| Crystal | Space group | Case | Theory | Remark | Isotropic hyperfine parameter a for ¹⁸³W [MHz] |
|---|---|---|---|---|---|
| C | Fd-3m | W on C's site, charge 0, spin 1, about Td symmetry, nucleus: W with 12 C at 1.86 to 2.59 Å, part of the defect and with the most spin | PBEsol on HSE06 geometries | transition-metal guests' couplings missed their lab check; much of the isotropic part may be the PAW potential's error; the PAW potential made test molecules' isotropic parts too large; the orbital term is left out, and may be large; the isotropic part lacks core polarization | -47.6 |
| monoclinic HfO₂ | P2₁/c | nearest-neighbor W_Hf–Ba_Hf pair, charge -1, spin 1/2, about C1 symmetry, nucleus: W with 6 O at 1.76 to 2.11 Å, part of the defect and with the most spin | PBEsol on HSE06 geometries | transition-metal guests' couplings missed their lab check; much of the isotropic part may be the PAW potential's error; the PAW potential made test molecules' isotropic parts too large; the orbital term is left out, and may be large; the isotropic part lacks core polarization | -116 |